An O atom (bonded to 3 Ga; 3.26 Å from the defect) at an O vacancy (charge 0; the missing O was bonded to 2 Ga and 1 Zn; nearest metals Ga at 1.2 Å, Ga at 1.6 Å, Zn at 2.5 Å, Ga at 3.1 Å and Ga at 3.3 Å) in amorphous gallium-zinc oxide (5:1 Ga:Zn) was studied in r²SCAN (remark: not checked against measurements; a learned potential made the glass; with the core hole its sign may differ), where its initial-state O 1s binding-energy shift (relative to its element's mean in the defect-free film) equals 0.38 eV and its initial-state O 1s binding-energy shift (relative to the same atom without the defect) equals -0.23 eV.
An O atom (bonded to 2 In and 1 Ga; 3.58 Å from the defect) at an O vacancy (charge 0; the missing O was bonded to 3 In and 1 Ga; nearest metals In at 2.0 Å, In at 2.1 Å, In at 2.1 Å, Ga at 2.3 Å and Ga at 4.0 Å) in amorphous In-Ga oxide (In:Ga = 2:1) was studied in r²SCAN (remark: not checked against measurements; a learned potential made the glass; it may ionize in a larger cell; with the core hole its sign may differ), where its initial-state O 1s binding-energy shift (relative to its element's mean in the defect-free film) equals 0.40 eV and its initial-state O 1s binding-energy shift (relative to the same atom without the defect) equals 0.18 eV.
Within r²SCAN, an O atom (bonded to 4 In; 3.53 Å from the defect) at interstitial H (charge -1; as a hydroxyl; nearest metals Ga at 2.4 Å, Ga at 2.5 Å, Ga at 2.6 Å, Ga at 2.6 Å and In at 2.8 Å) in amorphous indium-gallium oxide (1:2 In:Ga) (remark: not checked against measurements; a learned potential made the glass; metals trap two of the electrons, and in HSE06 such forms are almost never as stable as charge +1; includes a lasting rearrangement of the glass; without the cell's charged background, about 0.2 eV higher per unit of positive charge; with the core hole its sign may differ) is found to have an initial-state O 1s binding-energy shift (relative to its element's mean in the defect-free film) of -0.14 eV and an initial-state O 1s binding-energy shift (relative to the same atom without the defect) of -0.08 eV.
An O atom (bonded to 2 Ga and 2 Zn; 3.50 Å from the defect) at an O vacancy with one H 2.9 Å away (charge -1; as H on metal; the missing O was bonded to 1 Ga and 3 Zn; the metals nearest to the vacant site are Zn at 1.7 Å, Ga at 1.7 Å, Zn at 1.7 Å, Zn at 2.6 Å and Zn at 2.9 Å) in amorphous oxide with a metal composition of In:Ga:Zn = 1:3:6 was studied in r²SCAN (remark: not checked against measurements; a learned potential made the glass; metals trap two of the electrons, and in HSE06 such forms are almost never as stable as charge +1; without the cell's charged background, about 0.2 eV higher per unit of positive charge; with the core hole its sign may differ), where its initial-state O 1s binding-energy shift (relative to its element's mean in the defect-free film) equals 0.59 eV and its initial-state O 1s binding-energy shift (relative to the same atom without the defect) equals -0.12 eV.